DFT results

BaSn2S3 [Pm, #6], recoil-free γ-ray resonance absorption by tin-119 by r2SCAN+rVV10 → average isomer shift relative to CaSnO3 or SnO2 3.17 mm/s
Ba3In4Sn4 [Immm, #71], recoil-free γ-ray resonance absorption by tin-119 by r2SCAN meta-GGA → average isomer shift relative to CaSnO3 or SnO2 2.28 mm/s
CoSn3Te [P21, #4], recoil-free γ-ray resonance absorption by tin-119 by r2SCAN+rVV10 → average isomer shift relative to CaSnO3 or SnO2 2.43 mm/s
TiCo2Sn2 [Pmmn, #59], recoil-free γ-ray resonance absorption by tin-119 by r2SCAN meta-GGA → average isomer shift relative to CaSnO3 or SnO2 1.54 mm/s
Sm3Mn4Sn4 [Immm], 119Sn Mössbauer spectrum by r2SCAN meta-GGA → average isomer shift relative to CaSnO3 or SnO2 1.70 mm/s
CePd2Sn4 [Cmcm], 119Sn Mössbauer spectrum by r2SCAN meta-GGA → average isomer shift relative to CaSnO3 or SnO2 2.07 mm/s
Sc3CuSn3 [C2/m, #12], recoil-free γ-ray resonance absorption by tin-119 by r2SCAN meta-GGA → average isomer shift relative to CaSnO3 or SnO2 1.81 mm/s
Ag2ScSn3Se6 [C2/m, #12], recoil-free γ-ray resonance absorption by tin-119 by r2SCAN meta-GGA → average isomer shift relative to CaSnO3 or SnO2 3.54 mm/s
BaCu2Sn2 [P4/nmm, #129], recoil-free γ-ray resonance absorption by tin-119 by r2SCAN meta-GGA → average isomer shift relative to CaSnO3 or SnO2 2.01 mm/s
Sr2MgCu3Sn4 [P-4m2, #115], recoil-free γ-ray resonance absorption by tin-119 by r2SCAN meta-GGA → average isomer shift relative to CaSnO3 or SnO2 1.96 mm/s
Zr3Fe4Sn4 [Pnma], 119Sn Mössbauer spectrum by r2SCAN meta-GGA → average isomer shift relative to CaSnO3 or SnO2 1.62 mm/s
Sr3Sn5 [Cmcm, #63], recoil-free γ-ray resonance absorption by tin-119 by r2SCAN meta-GGA → average isomer shift relative to CaSnO3 or SnO2 2.25 mm/s
Sn3SbAs2 [Fmm2, #42], recoil-free γ-ray resonance absorption by tin-119 by r2SCAN+rVV10 → average isomer shift relative to CaSnO3 or SnO2 2.47 mm/s
Ba2Pd4CuSn3 [P-4m2, #115], recoil-free γ-ray resonance absorption by tin-119 by r2SCAN meta-GGA → average isomer shift relative to CaSnO3 or SnO2 1.93 mm/s
Sr2Au3AlSn4 [P-4m2], 119Sn Mössbauer spectrum by r2SCAN meta-GGA → average isomer shift relative to CaSnO3 or SnO2 1.96 mm/s
La2NiRh4Sn3 [P-4m2], 119Sn Mössbauer spectrum by r2SCAN meta-GGA → average isomer shift relative to CaSnO3 or SnO2 1.70 mm/s